First-principles data

[DFT-HSE06] an O vacancy near the interface of amorphous Al2O3 on amorphous In3GaZn2O8, 1.4 Å into the amorphous Al2O3 from interface 2, at a site bonded to 3 Al (remark: one site in one model; a metastable level; includes a wider rearrangement of the stack; not converged with the cell's size; this method missed its lab check; includes rebonding): vertical trap level ET − EV(a-In3GaZn2O8) for charge 0 → +1 = 0.57 eV, structural relaxation energy after vertical charging, q = 0 to q = +1 = 1.65 eV, configuration-coordinate difference ΔQ between the +1 and 0 charge states = 8.2 amu^½ Å